Cs2Al2OSe3 in #2; r2SCAN meta-GGA; net magnetic moment 0.0 μB per atom
Na2MgCd3Al2Te8 in #81; HSE06 hybrid DFT; net magnetic moment 0.0 μB per atom
Na2YScS4 in R-3m; r2SCAN meta-GGA; net magnetic moment 0.0 μB per atom
KLuW2O8 in P-3m1; r2SCAN meta-GGA; net magnetic moment 0.0 μB per atom
KHg2NbMo2Te3Se3 in Cm; r2SCAN+rVV10; net magnetic moment 0.0 μB per atom
CaFe3Ti4O12 in #146; HSE06 hybrid DFT (remark: the magnetic order is undecided); net magnetic moment 0.6 μB per atom
CuTa3O8 in #72; r2SCANh; net magnetic moment 0.0 μB per atom
Sc2BiTe in Pbcm; r2SCAN+rVV10; net magnetic moment 0.0 μB per atom